Q: What does r2SCAN+U give for the (10-10) surface of NbCrBa2O6 [No. 194] (terminated by a half-occupied layer of O, with Ba3Nb2O2 beneath)?
A: The out-of-plane displacement of outer oxygen atoms (positive away from the slab centre) is 0.42 Å.